{"formula": "Re3Se4Cl", "sg": "#2", "case": "freestanding sheet, thickness 1 layer", "xc": "HSE06@PBE", "ionization energy [eV]": 6.72}